1. gaseous In(MeCp), name: (methylcyclopentadienyl)indium: binary-encounter-Bethe (BEB) theory on G0W0 levels//ωB97X-D3(BJ) (remark: not checked against measurements) total electron-impact ionization cross section at 10 eV 1.00 Å², total electron-impact ionization cross section at 12 eV 2.28 Å², total electron-impact ionization cross section at 15 eV 4.60 Å², total electron-impact ionization cross section at 20 eV 8.80 Å², total electron-impact ionization cross section at 30 eV 14.6 Å², total electron-impact ionization cross section at 50 eV 19.2 Å²
2. gaseous HfCp(OH)3, name: (cyclopentadienyl)trihydroxohafnium: binary-encounter-Bethe (BEB) theory on G0W0 levels//ωB97X-D3(BJ) (remark: not checked against measurements) total electron-impact ionization cross section at 10 eV 0.261 Å², total electron-impact ionization cross section at 12 eV 1.16 Å², total electron-impact ionization cross section at 15 eV 3.62 Å², total electron-impact ionization cross section at 20 eV 8.32 Å², total electron-impact ionization cross section at 30 eV 15.1 Å², total electron-impact ionization cross section at 50 eV 21.0 Å²
3. gaseous Zr(OMe)3(OSiMe3), name: trimethoxo(trimethylsiloxo)zirconium: binary-encounter-Bethe (BEB) theory on G0W0 levels//ωB97X-D3(BJ) (remark: not checked against measurements) total electron-impact ionization cross section at 10 eV 0.00132 Å², total electron-impact ionization cross section at 12 eV 1.17 Å², total electron-impact ionization cross section at 15 eV 4.33 Å², total electron-impact ionization cross section at 20 eV 12.0 Å², total electron-impact ionization cross section at 30 eV 22.8 Å², total electron-impact ionization cross section at 50 eV 31.9 Å²
4. gaseous Ti(MeCp)H3, name: trihydrido(methylcyclopentadienyl)titanium: binary-encounter-Bethe (BEB) theory on Hartree-Fock orbitals with an ωB97M-V threshold (remark: not checked against measurements) total electron-impact ionization cross section at 10 eV 0.103 Å², total electron-impact ionization cross section at 12 eV 0.901 Å², total electron-impact ionization cross section at 15 eV 2.73 Å², total electron-impact ionization cross section at 20 eV 6.48 Å², total electron-impact ionization cross section at 30 eV 12.0 Å², total electron-impact ionization cross section at 50 eV 16.5 Å²
5. gaseous WS3, name: tungsten trisulfide: binary-encounter-Bethe (BEB) theory on G0W0 levels//ωB97X-D3(BJ) (remark: not checked against measurements) total electron-impact ionization cross section at 10 eV 0.275 Å², total electron-impact ionization cross section at 12 eV 1.66 Å², total electron-impact ionization cross section at 15 eV 5.03 Å², total electron-impact ionization cross section at 20 eV 9.33 Å², total electron-impact ionization cross section at 30 eV 14.5 Å², total electron-impact ionization cross section at 50 eV 17.4 Å²
6. gaseous GeCl2(OiPr), name: dichloro(isopropoxo)germanium: binary-encounter-Bethe (BEB) theory on G0W0 levels//ωB97X-D3(BJ) (remark: not checked against measurements) total electron-impact ionization cross section at 10 eV 0.0632 Å², total electron-impact ionization cross section at 12 eV 0.362 Å², total electron-impact ionization cross section at 15 eV 2.51 Å², total electron-impact ionization cross section at 20 eV 7.18 Å², total electron-impact ionization cross section at 30 eV 13.8 Å², total electron-impact ionization cross section at 50 eV 19.2 Å²
7. gaseous Ge(hmds)(OH), name: (bis(trimethylsilyl)amido)(hydroxo)germanium: binary-encounter-Bethe (BEB) theory on Hartree-Fock orbitals with an ωB97M-V threshold (remark: not checked against measurements) total electron-impact ionization cross section at 10 eV 0.234 Å², total electron-impact ionization cross section at 12 eV 0.990 Å², total electron-impact ionization cross section at 15 eV 3.47 Å², total electron-impact ionization cross section at 20 eV 10.5 Å², total electron-impact ionization cross section at 30 eV 20.4 Å², total electron-impact ionization cross section at 50 eV 28.5 Å²
8. gaseous GaH2(NEt2), name: (diethylamido)dihydridogallium: binary-encounter-Bethe (BEB) theory on G0W0 levels//ωB97X-D3(BJ) (remark: not checked against measurements) total electron-impact ionization cross section at 10 eV 0.257 Å², total electron-impact ionization cross section at 12 eV 0.785 Å², total electron-impact ionization cross section at 15 eV 2.61 Å², total electron-impact ionization cross section at 20 eV 6.72 Å², total electron-impact ionization cross section at 30 eV 12.6 Å², total electron-impact ionization cross section at 50 eV 17.3 Å²
9. gaseous TiCpCl2, name: dichloro(cyclopentadienyl)titanium: binary-encounter-Bethe (BEB) theory on G0W0 levels//ωB97X-D3(BJ) (remark: not checked against measurements) total electron-impact ionization cross section at 10 eV 0.127 Å², total electron-impact ionization cross section at 12 eV 0.955 Å², total electron-impact ionization cross section at 15 eV 3.78 Å², total electron-impact ionization cross section at 20 eV 8.77 Å², total electron-impact ionization cross section at 30 eV 15.7 Å², total electron-impact ionization cross section at 50 eV 21.0 Å²
10. gaseous Sc(iPr)Cl2, name: dichloro(isopropyl)scandium: binary-encounter-Bethe (BEB) theory on Hartree-Fock orbitals with an ωB97M-V threshold (remark: not checked against measurements) total electron-impact ionization cross section at 10 eV 0.192 Å², total electron-impact ionization cross section at 12 eV 0.520 Å², total electron-impact ionization cross section at 15 eV 2.41 Å², total electron-impact ionization cross section at 20 eV 6.53 Å², total electron-impact ionization cross section at 30 eV 12.1 Å², total electron-impact ionization cross section at 50 eV 16.6 Å²
11. gaseous Zr(NHtBu)(OMe)3, name: (tert-butylamido)trimethoxozirconium: binary-encounter-Bethe (BEB) theory on G0W0 levels//ωB97X-D3(BJ) (remark: not checked against measurements) total electron-impact ionization cross section at 10 eV 0.293 Å², total electron-impact ionization cross section at 12 eV 1.57 Å², total electron-impact ionization cross section at 15 eV 4.75 Å², total electron-impact ionization cross section at 20 eV 12.3 Å², total electron-impact ionization cross section at 30 eV 23.0 Å², total electron-impact ionization cross section at 50 eV 32.1 Å²
12. gaseous Ga(SiH3)3, name: tris(silyl)gallium: binary-encounter-Bethe (BEB) theory on G0W0 levels//ωB97X-D3(BJ) (remark: not checked against measurements) total electron-impact ionization cross section at 10 eV 0.301 Å², total electron-impact ionization cross section at 12 eV 1.16 Å², total electron-impact ionization cross section at 15 eV 4.01 Å², total electron-impact ionization cross section at 20 eV 8.74 Å², total electron-impact ionization cross section at 30 eV 14.5 Å², total electron-impact ionization cross section at 50 eV 17.9 Å²